Calculated properties

At the AM05 level, tetragonal Zn₂Ni₃Cr (P4/mmm, tetragonal) (at the lattice parameters of MoNi₃Zn₂) shows a density of states within about 0.2 eV of the Fermi level of 0.739 states/eV per atom.